{"formula": "pair of neutral Rb and Zr atoms in vacuum", "case": "lowest state found, head-on (180° c.m. scattering), c.m. energies", "xc": "scalar-relativistic MP2", "remark": "not checked against measurements", "distance of closest approach at 1 eV [Å]": 2.400, "distance of closest approach at 3 eV [Å]": 2.114, "distance of closest approach at 10 eV [Å]": 1.796, "distance of closest approach at 30 eV [Å]": 1.501, "distance of closest approach at 100 eV [Å]": 1.180, "distance of closest approach at 300 eV [Å]": 0.904}
{"formula": "a free-standing (101) film of 8 cation layers cut from polar orthorhombic (Pca21) ZrO2", "case": "polar axis c, with 2 H2O taken up on each face and 1 × (H⁺ taken off on the positive face and H⁺ added on the negative face) per 37 Å² cell", "xc": "one-shot HSE06 on r2SCAN+rVV10 orbitals and geometries", "remark": "not checked against measurements; sensitive to the arrangement of H", "shift in bulk-based ionization potential from the bare-slab value (averaged over both surfaces) [eV]": -0.61}
{"formula": "gaseous TaCl4(NMe2)", "case": "name: tetrachloro(dimethylamido)tantalum", "xc": "ωB97M-V//ωB97X-D3(BJ)", "Ta 5d character of the excess-electron orbital in the relaxed anion [%]": 74, "Cl 3p character of the excess-electron orbital in the relaxed anion [%]": 17, "fraction of the relaxed anion's excess-electron orbital outside the occupied free-atom shells [%]": 7, "root-mean-square radius of the excess electron's orbital at the optimized anion geometry [Å]": 1.7}
{"formula": "third TS of the aqueous Si(OH)₃-OSiH₃ + HF reaction (Si-O bond-breaking pathway, cluster model of SiO₂)", "case": "6 further explicit waters, etchant at 1 mol/L, associative path; at this point: Si-O breaks", "xc": "ωB97M-V/SMD//B3LYP-D4", "Wiberg bond index (WBI) for the Si-O bond to the departing group": 0.23, "intrinsic atomic orbital partial charge on the central silicon atom [e]": 1.94, "q_IAO(leaving O) [e]": -0.86}
{"formula": "rutile-type TiO₂ with 2 substitutional Al on the Ti sublattice and 1 vacancy on the O sublattice per 8-formula-unit cell", "case": "min-energy config. found, (100) film, +2% biaxial strain, SG P1, ideal rutile axes, monodomain, 0 K, const. strain", "xc": "r2SCAN+rVV10 with PBEsol's Born charges and ε∞", "remark": "this method missed its lab check; undoped rutile TiO2 comes out much too soft", "lowest eigenvalue of ε(0)": 27.0, "second-largest principal static dielectric constant": 30.6, "static relative permittivity εr (maximum principal value)": 88.9}
{"formula": "K_i in amorphous ZrSiO₄", "case": "net charge +1, mean of the cells", "xc": "r2SCAN+rVV10 on r2SCAN geometries", "remark": "not checked against measurements; a learned potential made the glass", "migration barrier over 10 Å from the lowest-energy site [eV]": 3.03}
{"formula": "adsorbate-free wurtzite ZnO(10-10)", "case": "reaction Zn* + 2 CH3SH(g) → Zn vacancy holding 2 H + Zn(SCH3)2(g) at a top Zn atom (originally bonded to 3 O), 1.34 nm² surface cell", "xc": "HSE06-D3(BJ)//r2SCAN+rVV10", "remark": "r2SCAN+rVV10 missed its lab check on which materials etch", "net reaction energy per atom removed [eV]": -0.26}
{"formula": "CoSi2", "sg": "Fm-3m", "case": "dissolved Li, rich limits set by the pure elements or spontaneous vacancies, ignoring other compounds", "xc": "optB86b-vdW on r2SCAN geometries", "remark": "not checked against measurements", "equilibrium Ea for interstitial diffusion from the ground-state site, Co-rich [eV]": 2.53, "equilibrium Ea for interstitial diffusion from the ground-state site, Si-rich [eV]": 2.53}
{"formula": "gaseous B(SiH3)⁻", "case": "doublet, anion of: (silyl)boron", "xc": "ωB97X-D3(BJ)", "R_B–Si [Å]": 2.060}
{"formula": "gas-phase ion-pair formation e⁻ + TeCl(NMe2) → TeCl⁻ + NMe2⁺ + e⁻", "xc": "B2GP-PLYP-D3(BJ)//ωB97X-D3(BJ)", "remark": "not checked against measurements; a ground state's spin is unsure; the ion is taken intact, though it has a lower isomer", "thermodynamic threshold (T = 0 K) [eV]": 8.55}
{"formula": "wurtzite Al₀.₆₇Sc₀.₃₃N doped with Hf (18.8% of cation sites), charge-compensated by cation vacancies (6.25% of cation sites)", "case": "stress-free, Al₂₀Sc₁₆Hf₉N₄₈ SQS supercell, one configuration, monodomain", "xc": "HSE06", "remark": "the same calculation in r2SCAN+rVV10 missed its lab check", "d33 piezoelectric coefficient [pm/V]": 168.0, "d31 piezoelectric coefficient [pm/V]": -56.1, "d15 piezoelectric coefficient [pm/V]": -0.3, "d33,f with in-plane substrate clamping, along c [pm/V]": 43.99}
{"formula": "baddeleyite-type hafnium(IV) oxide", "case": "carbon–tungsten defect pair (CO–WHf), charge -2, at a 4-fold site of O, C1 symmetry, local vibrational mode: the only one", "xc": "r²SCAN", "remark": "its lab check passed, but had no case like this; may lie within the host's longitudinal optical band", "harmonic frequency [cm^-1]": 860, "harmonic LVM frequency (defect carbon as ¹³C instead of ¹²C) [cm^-1]": 833}